Calculated properties

compound & space group & case & functional & computed E$_{g}$ [eV] & experiment \\
\hline
tetragonal ordered Ba$_{0.5}$Sr$_{0.5}$HfO$_{3}$ & P4/mmm & ε_[100] = -0.8%, uniaxial & GLLB-SC & 6.7 & - \\
orthorhombic ordered W$_{0.75}$Mo$_{0.25}$Se$_{2}$ & Imm2 & uniaxial strain ∥ [001]: +3%, transverse dimensions constant & rVV10 & 0.8 & - \\
trigonal intermetallic Pt$_{2}$Al$_{3}$ & P-3m1 & under an applied pressure of 16 GPa & r2SCAN & 0.0 & - \\
cubic strontium scandium rhenium oxide (Sr$_{2}$ScReO$_{6}$) & Fm-3m & biaxially strained by +0.75% in the (001) plane & optB86b-vdW & 0.0 & - \\
trigonal ordered ZnSe$_{0.5}$Te$_{0.5}$ & P3m1 & [1-100]–[0001] shear strain: +1.5% & PBEsol & 0.5 & unstrained ZnSe0.5Te0.5 (alloy, F-43m): band gap 2.12 eV \\
cubic tin zirconium oxide (SnZrO$_{3}$) & Pm-3m & - & PBEsol & 1.7 & - \\
monoclinic magnesium cadmium oxide (Mg$_{2}$CdO$_{3}$) & C2/m & biaxially strained by +1.5% in the (100) plane & HSE06@PBE & 3.4 & - \\
trigonal ordered W$_{0.5}$Mo$_{0.5}$STe & P3m1 & - & LAK & 0.4 & - \\
ScIn3B3 & R3m & - & revPBE & 0.0 & - \\
ZrMoSiGe & Pmmm & at 3 GPa & PBE & 0.0 & - \\
trigonal Sn$_{2}$GeSeTe$_{2}$ & P3m1 & +1% equibiaxial strain in (0001), other strain components zero & LDA & 0.2 & - \\
trigonal zirconium titanium nitride (ZrTi$_{2}$N$_{3}$) & P-3m1 & biaxially strained by -3% in the (10-10) plane & PBEsol & 0.0 & - \\